DFT results

Task: estimate the r2SCAN result for Ru3Co3Nb2 (Pmmm).
Answer: fractional change in magnetic moment per fractional change in volume 2.66 and K 218 GPa